Task: estimate the DFT (r2SCAN) result for the (11-20) surface of Al2AsBi in R3m (8.4 Å film).
Answer: ionization potential (IP) 4.92 eV

Task: estimate the r²SCAN+D4 result for a neutral vacancy on the S sublattice (V_S) (next to 3 In) in a sheet of Ga1 In1 S2 (36 atoms per supercell) (remark: doubtful).
Answer: ionization potential (IP) 6.08 eV

Q: What does PBE+D3(BJ) give for an ultrathin sheet of Ga1 In1 Se2 in Cm, no. 8 (2-layer-thick film) (remark: doubtful)?
A: The ionization potential (IP) is 5.61 eV.

Task: estimate the DFT-PBEsol result for the (100) surface of tetragonal BaPbO3 in I4/mcm (9.0 Å film).
Answer: ionization potential (IP) 5.98 eV

Q: What does HSE06@PBE give for an Ag1 Te2 Y1(100) slab in P-42_1m, no. 113 (10.4 Å thick layer)?
A: The ionization potential (IP) is 5.59 eV.

Task: estimate the DFT (r2SCAN) result for a cubic InN(110) slab (3.5 Å thick layer).
Answer: ionization potential (IP) 5.55 eV

Task: estimate the DFT-PBEsol result for an ultrathin sheet of Hf1 S8 Sn3.
Answer: ionization potential (IP) 6.55 eV

Task: estimate the DFT-PBE result for a Ge2 Si3 Sn1(100) slab in Imm2, no. 44 (slab thickness 8.0 Å, H-passivated).
Answer: ionization potential (IP) 4.43 eV

In experiments on SiO2 (amorphous), the ionisation energy is 9.4 eV.
Task: estimate the DFT-PBEsol result for a (0001)-oriented surface of quartz (SiO2) in P3_221, no. 154 (7.3 Å thick layer).
Answer: ionization potential (IP) 8.51 eV

Q: What does DFT-PBE give for the (100) surface of tetragonal InTe in I4/mcm (4.3 Å film)?
A: The ionization potential (IP) is 4.97 eV.

Q: What does DFT-PBEsol give for an α-CsReO4(001) slab (14.7 Å thick layer)?
A: The ionization potential (IP) is 7.44 eV.

Q: What does hybrid DFT (HSE06) give for a beta-Ge3N4(0001) slab in P6_3/m, no. 176 (6.2 Å thick layer)?
A: The ionization potential (IP) is 7.01 eV.

Q: What does hybrid DFT (HSE06) give for the (111) surface of Ba2Si in Fm-3m (9.3 Å film)?
A: The ionization potential (IP) is 2.22 eV.

Q: What does r²SCAN+rVV10 give for a sheet of CrOCl?
A: The ionization potential (IP) is 6.45 eV.

Task: estimate the HSE06@PBE result for a Li1 N1 Zn1(110) slab in F-43m, no. 216 (8.7 Å thick layer).
Answer: ionization potential (IP) 4.79 eV

Task: estimate the PBE+D3(BJ) result for the (100) surface of Al5P4As in Imm2 (3.9 Å film).
Answer: ionization potential (IP) 5.96 eV

Task: estimate the DFT-PBE result for an In2 N1 P1(11-20) slab in R3m, no. 160 (7.6 Å thick layer).
Answer: ionization potential (IP) 5.13 eV

Q: What does PBE+D3(BJ) give for an ultrathin sheet of Mo1 Se1 Te1 in P6_3mc, no. 186 (1 layer thick) (remark: doubtful)?
A: The ionization potential (IP) is 5.46 eV.

Task: estimate the DFT-PBE result for an As1 In3 P1 Sb1(010) slab in Imm2, no. 44 (10.9 Å thick layer).
Answer: ionization potential (IP) 4.64 eV

Q: What does DFT (r2SCAN) give for an O4 Ti1 V1(100) slab in Cmmm, no. 65 (6.4 Å thick layer)?
A: The ionization potential (IP) is 6.16 eV.

Task: estimate the DFT-PBE result for an Al1 As3 Ga1 In1(010) slab in Cm, no. 8 (8.3 Å thick layer).
Answer: ionization potential (IP) 5.08 eV

Task: estimate the DFT (r2SCAN) result for a Cd5 S3 Se2(100) slab in I-4m2, no. 119 (4.2 Å thick layer).
Answer: ionization potential (IP) 6.00 eV

Task: estimate the DFT-PBEsol result for a Ge3 S1 Se1 Te1(010) slab in Cm, no. 8 (4.0 Å thick layer).
Answer: ionization potential (IP) 4.83 eV

Q: What does HSE06@PBE give for a B1 MgSe(001) slab (5.4 Å thick layer)?
A: The ionization potential (IP) is 6.11 eV.